compound  space group  system  functional  remark  result
Si-N bond breaking by 2 HF (aqueous, Si3N4 cluster model Si(NH2)2(OH)-NHSiH3)  -  3 extra explicit H2O, [preassociated etchant] = 1 M, associative mechanism  PBE0-D3(BJ)/SMD//B3LYP-D4  this method missed its lab check  relative Gibbs energy of intermediate 3 (adduct, 25 °C, separated reactants = 0) -95.1 kJ/mol; ΔG_IM4 relative to the sum of the isolated reactants (adduct, T = 25 °C) -60.0 kJ/mol; ΔG (separated reactants → TS5, H transfer, T = 25 °C) -56.0 kJ/mol; Gibbs free energy at 25 °C of adduct intermediate Int5 referenced to the infinitely separated reactants -56.8 kJ/mol; ΔG(isolated reactants → TS6) at 25 °C with the Si-N bond breaking in TS6 -45.6 kJ/mol; free energy of the product complex with respect to the isolated reactants at 25 °C -120.0 kJ/mol
one Al atom in Cu(110) (substitutional site, top surface layer)  -  -  RPBE on rescaled rev-vdW-DF2 geometries  the same calculation in rev-vdW-DF2 missed its lab check on pure metals  substitution energy of Al for Cu relative to bulk Al and bulk Cu -0.57 eV; seg. energy (ref. like site at depth 3.7 Å, negative favors this site) 0.10 eV
gas-phase dissociation Ni(acac)2 → Ni(acac) + acac  -  acac: acetylacetonato  B2GP-PLYP-D3(BJ)//ωB97X-D3(BJ)  not checked against measurements; a ground state's spin is unsure  bond strength (BDE, 0 K) 3.24 eV
monoclinic hafnia  P2_1/c  complex of F replacing O and an O vacancy, charge -2, spin 1/2, on the O site with 4 Hf at a mean 2.20 Å and the O site with 3 Hf at a mean 2.08 Å, about C1 symmetry, nucleus: Hf with 6 O at 2.13 to 2.32 Å, 3.17 Å from the atom with the most spin  r2SCAN on HSE06 geometries  -  Voronoi spin population of the atom 0.184 electrons
monoclinic zirconium dioxide  P2_1/c  complex of C replacing O and an O vacancy, charge 0, on the O site with 3 Zr at 2.05 to 2.16 Å and the O site with 4 Zr at 2.15 to 2.27 Å, atom: Zr with 5 O at 2.07 to 2.32 Å and 1 C at 2.09 Å, 2.1 Å from the defect  HSE06 ΔSCF on r2SCAN geometries  such values missed their lab check, which had only other elements  change in zirconium 3d binding energy from its perfect-crystal value -1.27 eV
Co  Fm-3m  O trapped at a vacancy, ferromagnetic, O next to 5 Co, including the vacancy's formation, O taken from O2 gas  r2SCAN on rescaled RPBE geometries  not checked against measurements; this functional tends to overestimate metals' moments  solution energy E_sol excluding zero-point energy 0.36 eV; heat of solution with the ZPE correction calculated in RPBE 0.38 eV
gaseous IrMeF3  -  name: trifluoro(methyl)iridium  ωB97M-V//ωB97X-D3(BJ)  a ground state's spin is unsure  relative electronic energy of the doublet state (quartet = 0) 0.02 eV
gas-phase dissociative ionization e⁻ + CuMe → Cu + CH3⁺ + 2 e⁻  -  -  B2GP-PLYP-D3(BJ)//ωB97X-D3(BJ)  not checked against measurements  0 K thermochemical limit for the reaction 12.16 eV
dried non-crystalline SiO2 featuring exposed, strained Si sites and free OH groups at an areal density of 1.4 nm⁻²  -  reaction [C6H5N]H* + HfCl4 → [C6H5N]HfCl3* + HCl at a full inhibitor layer of aniline (bound by aniline → C6H6N* + H*; 1.4 per nm²), less one molecule per cell,, surface cell area 1.45 nm², p = 10 Pa  transition-state theory on ωB97M-V//r2SCAN+rVV10  not checked against measurements; an unconfirmed saddle; one patch of a glass that a learned potential made; the slab has a lower form; with estimated vibrations  log10(r_net / s⁻¹) per site at 150 °C, competing reactions neglected -9.4; log10(r_net / s⁻¹) per site at 250 °C, competing reactions neglected -5.5; log10(r_net / s⁻¹) per site at 350 °C, competing reactions neglected -4.4
Cu_4 on fully CH3-terminated Si(111) (one CH3 on each top Si atom)  -  most stable structure located, not reacted with the substrate  r2SCAN+rVV10  this method missed its lab check  energy per atom relative to the bulk metal 2.19 eV; E_b/n relative to isolated gas-phase atoms (positive = bound) 1.95 eV; dissociation energy into adsorbed 2-atom and 2-atom clusters 1.72 eV
H2S bound to hydroxylated bixbyite-phase In2O3(111), areal density of bridging OH 3.4/nm²  -  coverage 0.56 per nm², reacted: split into SH (on In) and H (on O), 1 S-H bond opened  r2SCAN+rVV10  not checked against measurements; other products may be lower  reaction energy for chemisorption from the gas, with reaction at the surface (negative = exothermic) -1.50 eV
MoO2(CH3)Cl* fragmentation step giving MoO2Cl* + CH3* on an Mo(321) slab  -  -  RPBE//rev-vdW-DF2  this method puts whole depositions too far uphill  reaction energy with each species adsorbed separately -0.79 eV
bare TiN(100)  -  full inhibitor layer of pentanenitrile (bound by BuCN → C5H8N* + ½ H2), 1.78 nm² cell, 2.8 molecules per nm²  r2SCAN+rVV10  -  electronic work function (eWF) 3.51 eV
gaseous SnCp  -  name: (cyclopentadienyl)tin  ωB97M-V without VV10//ωB97X-D3(BJ)  -  permanent dipole moment (PDM) 0.39 D
gas-phase reaction ZrCl4 + N2H4 → Zr(NH2NH)Cl3 + HCl  -  -  ωB97X-D3(BJ)  -  ΔS‡(298 K, 1 bar) relative to separated reactants on the singlet surface -142.8 J/(mol K); ΔZPVE from the separated reactants to the singlet TS -8.3 kJ/mol
4H-SiC(0001), with one OH on each top Si atom, after replacing 12.2 OH per nm² by F  -  removal of one surface atom as SiF(g), 0.98 nm² cell  RPBE//r2SCAN+rVV10  not checked against measurements; a rebuilt layer, which a real surface needn't reach; an upper bound; on the hexagonally stacked one of this polytype's two terraces; the starting surface has a lower form  removal energy at the easiest site found, with any ligands taken from the surface 8.35 eV
silicon nitride (Si3N4)  P6_3/m  structure type β-Si3N4, shear loading on (01-10) parallel to [0001], other σ_ij = 0  r2SCAN  -  shortest Si–N bond length at peak stress among bonds present in the unstrained crystal 1.7 Å; maximum Si–N bond length at peak stress (bonds as defined in the unstrained crystal) 1.81 Å
bare W(100)  -  one impact of a neutral 25 eV He atom, incident along the normal, on a line that passes 0.70 Å from W at the top and 1.64 Å from W 1.5 Å below the top, slab at 0 K, depths below the host's highest atom, negative above it  r2SCAN molecular dynamics  one trajectory, not a mean  potential energy change at 10.8 fs 3.80 eV; potential energy change at 12.8 fs 2.66 eV; potential energy change at 19 fs 2.61 eV; potential energy change at 25 fs 2.02 eV; potential energy change at 31.1 fs 0.76 eV; potential energy change at 36.9 fs 0.47 eV
acac(ads) + HCOOH(ads) → Hacac(ads) + HCOO(ads) on Ir(111)  -  Hacac: acetylacetone (enol), acac: acetylacetonate  RPBE//rev-vdW-DF2  not checked against measurements  reaction energy with each species adsorbed separately -0.28 eV
In-Ga-Zn oxide (amorphous, 1:2:1 metal atomic ratio)  -  O atom (bonded to 3 In and 1 Ga; 2.46 Å from the defect) at an O vacancy (charge 0; the missing O was bonded to 1 In, 2 Ga and 1 Zn; nearest metals Ga at 1.6 Å, In at 1.7 Å, Ga at 2.5 Å, Zn at 2.6 Å and In at 3.8 Å)  LAK on r2SCAN geometries  such values missed their lab check; a learned potential made the glass  electric quadrupole coupling constant C_Q of the O-17 nucleus 1.75 MHz
amorphous Ga2O3  -  Ga atom (bonded to 4 O; 3.66 Å from the defect) at an O vacancy holding one H (charge -1; as H on metal; the missing O was bonded to 3 Ga; nearest metals Ga at 1.5 Å, Ga at 1.7 Å, Ga at 2.2 Å, Ga at 2.9 Å and Ga at 3.4 Å)  r2SCAN  not checked against measurements; a learned potential made the glass; metals trap two of the electrons, and in HSE06 such forms are almost never as stable as charge +1; includes a lasting rearrangement of the glass; without the cell's charged background, about 0.2 eV higher per unit of positive charge; with the core hole its sign may differ  initial-state Ga 1s core-level binding energy shift relative to the Ga average in the defect-free film 0.27 eV; initial-state contribution to the Ga 1s binding energy shift, referenced to the same atom with no defect present -0.01 eV
HZO (HfZrO4)  Pc  Pt replacing Hf, total magnetic moment 1 μB for q = -3 and 0 μB for q = -4  HSE06  it has rearranged away from the named sites; one charge is never the lowest (negative U); such values missed their lab check  energy released on relaxing charge state -3 from the equilibrium geometry of charge state -4 to its own 1.50 eV; energy released on relaxing charge state -4 from the equilibrium geometry of charge state -3 to its own 1.51 eV
Er-substituted m-phase Hf0.5Zr0.5O2 (P21/c) with an Er cation fraction of 6.25% and a compensating O-vacancy fraction of 1.56%  -  zero stress, one Hf15Zr15Er2O63 special quasirandom structure (SQS)  r2SCAN+rVV10  not checked against measurements  shortest axis of the pseudocubic unit cell 5.145 Å; intermediate edge length of the pseudocubic cell 5.208 Å; length of the longest pseudocubic cell edge 5.307 Å
wurtzite AlN with B on 16.7% of the cation sites  -  (0001) film at -1% biaxial strain, one quasi-random Al40B8N48 cell, uniform polarization reversal through the layered hexagonal structure  HSE06 on r2SCAN+rVV10 geometries  -  calculated band gap (at the transition state) 4.5 eV